Computed values

Q: What does harmonic transition-state theory on RPBE//rev-vdW-DF2 give for NH₃* → NH₂* + H* on Rh(111)?
A: The log10(kf/s⁻¹) at 200 °C is -2.3, the log10(kf/s⁻¹) at 300 °C is 0.2, the log10(kf/s⁻¹) at 400 °C is 2.0, the log₁₀(k_−1/s⁻¹), reverse step, per site with θ = 1 for each reacting adsorbate, T = 300 °C is 2.7 and the log10 of the reactive sticking coefficient at 300 °C is -10.7.

Task: estimate the harmonic transition-state theory on r2SCAN+rVV10//rev-vdW-DF2 result for the reaction COOH* → CO2* + H* on Cu(111) (remark: the same calculation in rev-vdW-DF2 missed its lab check on barriers).
Answer: log10(kf/s⁻¹) at 200 °C 1.5, log10(kf/s⁻¹) at 300 °C 3.6, log10(kf/s⁻¹) at 400 °C 5.1 and log₁₀(k_−1/s⁻¹), reverse step, per site with θ = 1 for each reacting adsorbate, T = 300 °C -2.9

Task: estimate the harmonic transition-state theory on RPBE//rev-vdW-DF2 result for the reaction Ru(cod)(CO)* → Ru(cod)* + CO* on Ru(0001) (cod: 1,5-cyclooctadiene) (remark: an earlier saddle may be higher).
Answer: log10(kf/s⁻¹) at 200 °C 7.8, log10(kf/s⁻¹) at 300 °C 8.7, log10(kf/s⁻¹) at 400 °C 9.3 and log₁₀(k_−1/s⁻¹), reverse step, per site with θ = 1 for each reacting adsorbate, T = 300 °C 8.5

Q: What does harmonic transition-state theory on rev-vdW-DF2 give for the reaction Mo(N(CH3)2)(NH2)* → Mo(HN(CH3)2)(NH)* on Mo/N-terminated β-Mo2N(001) (remark: this method missed its lab check on barriers)?
A: The log10(kf/s⁻¹) at 200 °C is -6.3, the log10(kf/s⁻¹) at 300 °C is -2.7, the log10(kf/s⁻¹) at 400 °C is -0.2 and the decadic logarithm of the backward rate coefficient in s⁻¹ at 300 °C is 4.2.